- ditantalum nitride (Ta$_{2}$N) [P$\bar{3}$1m], dissolved Al, chemical-potential range limited by precipitation of the pure elements or by vacancies forming spontaneously, without other compounds as competing phases: optB86b-vdW on r²SCAN geometries (remark: the same calculation in r2SCAN missed its lab check) activation energy for Ta-vacancy-mediated diffusion at equilibrium under Ta-rich conditions, referenced to the most stable site 6.00 eV, Q (V_Ta mechanism, equilibrium, N-rich, from the most stable site) 4.45 eV